cubic Zr₃AgO in Pm3̄m, cubic / DFT (r2SCAN) / mean Bader atomic volume of zirconium 17.1 Å^3 / mean Bader atomic volume of silver 26.7 Å^3 / mean Bader atomic volume of oxygen 10.1 Å^3
tetragonal Sc₅ZrIr₄ in P4/mmm, tetragonal / DFT (r2SCAN) / mean Bader atomic volume of scandium 10.3 Å^3 / mean Bader atomic volume of zirconium 29.3 Å^3 / mean Bader atomic volume of iridium 24.8 Å^3
orthorhombic KBaVO₄ in Pnma, orthorhombic / DFT (r2SCAN) / mean Bader atomic volume of potassium 19.7 Å^3 / mean Bader atomic volume of barium 23.7 Å^3 / mean Bader atomic volume of vanadium 7.4 Å^3 / mean Bader atomic volume of oxygen 17.0 Å^3
Ca2Mg17 in R-3m / DFT (r2SCAN) / mean Bader atomic volume of calcium 18.4 Å^3 / mean Bader atomic volume of magnesium 18.7 Å^3
cubic Sr₂CoTaO₆ in Fm3̄m, cubic / r2SCAN+U / mean Bader atomic volume of strontium 15.2 Å^3 / mean Bader atomic volume of cobalt 7.0 Å^3 / mean Bader atomic volume of tantalum 8.7 Å^3 / mean Bader atomic volume of oxygen 11.9 Å^3
tetragonal RhPdPt₂ in P4/mmm, tetragonal / DFT (r2SCAN) / mean Bader atomic volume of rhodium 13.3 Å^3 / mean Bader atomic volume of palladium 14.2 Å^3 / mean Bader atomic volume of platinum 16.0 Å^3
FeRuO4 in P21/c / r2SCAN+U / mean Bader atomic volume of iron 7.5 Å^3 / mean Bader atomic volume of ruthenium 9.7 Å^3 / mean Bader atomic volume of oxygen 11.5 Å^3
monoclinic Sc₂Ti₃Co₂ in C2/m, monoclinic / DFT (r2SCAN) / mean Bader atomic volume of scandium 12.9 Å^3 / mean Bader atomic volume of titanium 15.3 Å^3 / mean Bader atomic volume of cobalt 23.2 Å^3
rhombohedral KCu(CO₃)₂ in R3̄, rhombohedral / DFT (r2SCAN) / mean Bader atomic volume of potassium 19.6 Å^3 / mean Bader atomic volume of copper 7.8 Å^3 / mean Bader atomic volume of carbon 3.2 Å^3 / mean Bader atomic volume of oxygen 14.1 Å^3
NaB6C6N12H30I in R-3 / r2SCAN+rVV10 / mean Bader atomic volume of sodium 8.2 Å^3 / mean Bader atomic volume of boron 2.7 Å^3 / mean Bader atomic volume of carbon 12.0 Å^3 / mean Bader atomic volume of nitrogen 17.5 Å^3 / mean Bader atomic volume of hydrogen 6.5 Å^3 / mean Bader atomic volume of iodine 53.6 Å^3
C10H13N5OS in C2 / r2SCAN+rVV10 / mean Bader atomic volume of carbon 9.0 Å^3 / mean Bader atomic volume of hydrogen 5.3 Å^3 / mean Bader atomic volume of oxygen 14.4 Å^3 / mean Bader atomic volume of nitrogen 13.0 Å^3 / mean Bader atomic volume of sulfur 29.3 Å^3
cinnabar-type HgO / r2SCAN+rVV10 / mean Bader atomic volume of mercury 19.8 Å^3 / mean Bader atomic volume of oxygen 12.2 Å^3